DFT results

Formula  Symmetry  Functional  Remark  Result
Ag8Mg15AuGa7TiS32  P1  r2SCANh  -  magnetic moment per atom 0.00 μ_B/atom
Si3O6S(010) surface  #4  r2SCAN  may be polar  E_surf 1.63 J/m²
Si6C6H7  #9  r2SCAN  -  magnetic moment per atom 0.00 μ_B/atom
Tc6C2N  P-62m  r2SCAN  -  magnetic moment per atom 0.00 μ_B/atom